Simulation summary

With DD-RSH-CAM, we obtain for a F interstitial defect in fluorite cerium dioxide a closest fluorine–oxygen distance, charge state -1 of 2.46 Å.
With HSE, we obtain for a F interstitial defect in hexagonal lanthana (remark: the guest may have taken a host atom's site) a closest fluorine–oxygen distance, charge state +3 of 2.46 Å, a closest fluorine–oxygen distance, charge state +2 of 2.47 Å and a closest fluorine–lanthanum distance, charge state +1 of 2.45 Å.